First-principles data

Task: estimate the r²SCAN+rVV10 result for the reaction [C4H10O3P]H* + HfCp(NMe2)3 → [C4H10O3P]Hf(C5H5)(NMe2)2* + HNMe2 (HfCp(NMe2)3 = (cyclopentadienyl)tris(dimethylamido)hafnium) at a full inhibitor layer of butylphosphonic acid (bound by BuPO3H2 → PC4H10O3* + ½ H2; 5.4 per nm²), less one molecule per cell, on pristine W(110) (1.48 nm² cell) (remark: not checked against measurements; a product has no bond to the surface, and might desorb; the reference layer relaxed to a lower form; the separated products may be too high).
Answer: reaction energy (from the separated reactants to the separated products) 0.41 eV